Computed values

* Pt2CoNi2Al3 (space group #160): r2SCAN meta-GGA DOS within ~0.4 eV of EF 0.837 states/eV per atom, spin polarisation in the vicinity of the Fermi level -44.86 %, largest on-site spin moment 1.870 μB
* Rh2AlIn (space group #166), 2/2 SL: r2SCAN meta-GGA formation energy from the elements -0.77 eV per atom
* PdPt2NiSiGe (space group #156), 2/2 SL: BEEF-vdW computed Eg 0.00 eV
* LaFeGe (space group P4/nmm): PBEsol+DMFT largest lasting magnetic moment of any d shell in the paramagnetic regime 0.550 μB, max. d-shell μ_inst 1.862 μB, quasiparticle mass renormalisation 1.429
* PdPtIn3Ga (space group #67), 1/1 SL: r2SCAN meta-GGA formation energy from the elements -0.50 eV per atom
* GdErB3C2 (space group #38), 1/1 SL: DFT (PBEsol) total magnetic moment per atom 1.39 μB/atom
* Li2GeSe3 (space group #9): r2SCAN meta-GGA (remark: doubtful: it includes the strain energy of another functional's geometry) formation energy from the elements -0.92 eV per atom
* Zr3Ti3CN2 (space group #157), 1/1 SL: MACE-MPA-0 (machine-learned potential) incompressibility 140 GPa
* SnPbO2 (space group P4mm), 1 + 1 superlattice: rev-vdW-DF2 volume 19.0 Å^3/atom
* CsBaSb (space group #129): PET-OMAD-S (machine-learned potential) incompressibility 13 GPa
* PdAg2Se (space group #63): DFT (PBEsol) formation energy from the elements -0.11 eV per atom
* GdLuTi4Ir4 (space group #129), 2/2 SL: DFT (PBEsol) volume 18.7 Å^3/atom